DFT-r2SCAN gives Rh2O3(II)-type Al$_2$O$_3$ a formation energy of -3.2 eV per atom. Experiment gives Al2O3 (corundum (α), R-3c) a formation enthalpy of -399.09 kcal/mol (298 K).
DFT-r2SCAN gives the Zr-Co-Pd-Zn compound Zr$_2$CoPdZn (No. 11) a nearest neighbours (Co–Zn) of 2.43 Å, a nearest neighbours (Zr–Co) of 2.61 Å and a nearest neighbours (Pd–Zn) of 2.64 Å.
DFT-r2SCAN predicts that the cesium rubidium protactinium fluoride Cs$_2$RbPaF$_8$ (No. 119) has a mean Bader basin volume (Cs) of 35.0 Å³, a mean Bader basin volume (Rb) of 26.9 Å³, a mean Bader basin volume (Pa) of 14.9 Å³ and a mean Bader basin volume (F) of 16.0 Å³.
r2SCAN+rVV10 predicts that ordered TlTe$_{0.5}$S$_{1.5}$ (No. 62) has an electrons per atom (filled shells, Tl 6s) of 1.9, a band centre from the valence band top (filled shells, Tl 6s) of -4.31 eV, an electrons per atom (filled shells, Tl 6p) of 1.0, an electrons per atom (filled shells, Te 5s) of 1.8, a band centre from the valence band top (filled shells, Te 5s) of -12.02 eV and an electrons per atom (filled shells, Te 5p) of 3.2.
DFT-r2SCAN gives the Zr-Ti-Ag compound ZrTi$_2$Ag (No. 123) a calculated band gap of 0.0 eV.
DFT-r2SCAN gives the Y-Au-In compound Y$_3$Au$_2$In$_2$ (No. 65) a resistivity times mean free path along worst axis of 37.2 ×10⁻¹⁶ Ω m².
r2SCAN+rVV10 predicts that BiCuSe2 (Pnma) has a gap slope with pressure of -23.1 meV/GPa, a calculated gap slope with log volume of 1.19 eV and a hydrostatic bulk modulus of 51.3 GPa.
r2SCAN+rVV10 gives the potassium copper mercury bromide K$_2$Cu$_2$HgBr$_6$ (No. 12) a nearest neighbours (Cu–Br) of 2.33 Å, a nearest neighbours (Hg–Br) of 2.78 Å and a nearest neighbours (K–Br) of 3.23 Å.